DFT results

| compound | system | functional | remark | result |
|---|---|---|---|---|
| gas-phase reaction Al(CH3CH(CH2)CH3)2(CH3) → Al(CH3CH(CH2)CH3)(CH3) + CH3CH(CH2)CH3 | - | optB88-vdW//PBE0-D3(BJ) | not checked against measurements | reaction enthalpy at 298 K 307.2 kJ/mol |
| gas-phase ligand exchange Cu(Me-amd) + Si2H6 → CuH + CH3NC(CH3)N(CH3)SiH2SiH3 | Me-amd: N,N'-dimethylacetamidinate | r²SCAN-D4//ωB97X-D3(BJ) | not checked against measurements | reaction enthalpy at 298 K -8.6 kJ/mol |
| the gas-phase silylation Cu(acac)2 + Si2H6 → Cu(SiH3)(acac) + SiH3OC(CH3)(CHC(CH3)(O)) | acac: acetylacetonate | ωB97M-V//ωB97X-D3(BJ) | not checked against measurements | reaction enthalpy at 298 K 75.3 kJ/mol; Gibbs energy of reaction at 100 °C and 1 bar 59.9 kJ/mol; Gibbs energy of reaction at 200 °C and 1 bar 56.1 kJ/mol; Gibbs energy of reaction at 300 °C and 1 bar 52.4 kJ/mol; Gibbs energy of reaction at 400 °C and 1 bar 48.8 kJ/mol |
| the gas-phase reaction HN(CH3)2 → CH3NH + CH3 | - | PBE0-D3(BJ) | - | reaction enthalpy at 298 K 330.2 kJ/mol; reaction entropy at 298 K and 1 bar 168 J/(mol K) |